Computed values

At the PBEsol on r²SCAN+rVV10 geometries level, a free-standing (101) slab of tetragonal (P42/nmc) ZrO$_2$ with 5 cation layers (hkl in the 3.6 × 3.6 × 5.2 Å cell setting, NH-for-O substitution at 4 per 45 Å² on each face) (remark: not checked against measurements; sensitive to the arrangement of H) shows a magnitude of the vacuum-level step across the film of 0.01 eV.